Calculated properties

At the r²SCAN level, tetragonal Sr<sub>2</sub>Ca<sub>2</sub>AsBiO (I4mm) (biaxially strained by -1.5% in the (110) plane) shows a strain normal to the (110) plane of 0.563 %. At the HSE06 level, tetragonal SnCd<sub>2</sub>Pb<sub>2</sub>S<sub>5</sub> (I4mm) (biaxially strained by +1% in the (110) plane) shows a strain normal to the (110) plane of -0.231 %. According to r²SCAN, tetragonal CoCeGeH (P4/nmm) (biaxially strained by -2.4% in the (110) plane) has a strain normal to the (110) plane of 1.425 %. According to PBEsol, tetragonal TiTe<sub>3</sub> (P4/mmm) (biaxially strained by +1% in the (110) plane) has a strain normal to the (110) plane of -0.220 %. At the r²SCAN level, tetragonal Sr<sub>2</sub>Pd<sub>4</sub>As<sub>3</sub>Pb (P-4m2) (biaxially strained by -0.75% in the (110) plane) shows a strain normal to the (110) plane of 0.943 %. According to HSE06, tetragonal AlNa<sub>2</sub>H<sub>5</sub> (P4/mmm) (biaxially strained by +3.6% in the (110) plane) has a strain normal to the (110) plane of -3.407 %. At the r²SCAN level, tetragonal Al<sub>5</sub>Zn<sub>3</sub>Sr<sub>2</sub> (P-4m2) (biaxially strained by -1.5% in the (110) plane) shows a strain normal to the (110) plane of 1.187 %. According to r²SCAN, tetragonal In<sub>3</sub>AgAu<sub>3</sub>Sb<sub>2</sub> (I-4m2) (biaxially strained by -2% in the (110) plane) has a strain normal to the (110) plane of 2.962 %. According to r²SCAN, tetragonal PbPd<sub>2</sub>Sc<sub>2</sub> (P4/mbm) (biaxially strained by +1.5% in the (110) plane) has a strain normal to the (110) plane of -1.481 %. According to r²SCAN, tetragonal MoWTa<sub>6</sub> (I4/mmm) (biaxially strained by -0.5% in the (110) plane) has a strain normal to the (110) plane of 0.514 %. According to PBEsol, tetragonal Ga<sub>4</sub>CoMn<sub>3</sub> (P4/mmm) (biaxially strained by +2% in the (110) plane) has a strain normal to the (110) plane of -1.966 %. At the r²SCAN level, tetragonal WGe<sub>2</sub> (I4/mmm) (biaxially strained by +1.2% in the (110) plane) shows a strain normal to the (110) plane of -0.406 %. At the r²SCAN level, VPd7 (I4/mmm) (+1% biaxial strain in the (110) plane) shows a strain normal to the (110) plane of -0.810 %. At the r²SCAN level, Ba3Sr5Ti8O24 (P4/mmm) (+1.5% biaxial strain in the (110) plane) shows a strain normal to the (110) plane of -0.780 %. According to r²SCAN, tetragonal Pd<sub>8</sub>Mn (I4/mmm) (biaxially strained by -1% in the (110) plane) has a strain normal to the (110) plane of 1.360 %. According to HSE06, tetragonal CdAs<sub>2</sub> (I4<sub>1</sub>22) (biaxially strained by +1% in the (110) plane) has a strain normal to the (110) plane of -0.554 %. At the PBEsol level, tetragonal Ga<sub>5</sub>FeOs<sub>4</sub> (P4/mmm) (biaxially strained by +0.8% in the (110) plane) shows a strain normal to the (110) plane of -0.614 %. At the r²SCAN level, σ-Ta2Al (P42/mnm) (+2.4% biaxial strain in the (110) plane) shows a strain normal to the (110) plane of -1.630 %. According to r²SCAN, tetragonal Ga<sub>4</sub>CuIr<sub>3</sub>La<sub>2</sub> (P-4m2) (biaxially strained by +2% in the (110) plane) has a strain normal to the (110) plane of -3.153 %. At the r²SCAN level, tetragonal CuNi<sub>4</sub>La<sub>2</sub>Si<sub>3</sub> (P-4m2) (biaxially strained by -0.5% in the (110) plane) shows a strain normal to the (110) plane of 0.758 %. At the PBEsol level, Ti6Fe2Co3Ir (I4mm) (-4.5% biaxial strain in the (110) plane) shows a strain normal to the (110) plane of 6.159 %. According to HSE06, tetragonal Ga<sub>6</sub>InP<sub>7</sub> (I-4m2) (biaxially strained by +2% in the (110) plane) has a strain normal to the (110) plane of -1.782 %. At the r²SCAN level, tetragonal Zn<sub>3</sub>CuPt<sub>4</sub> (I4/mmm) (biaxially strained by +1.5% in the (110) plane) shows a strain normal to the (110) plane of -1.231 %. According to r²SCAN, tetragonal PbTa<sub>3</sub> (I-42m) (biaxially strained by -1.5% in the (110) plane) has a strain normal to the (110) plane of 1.075 %.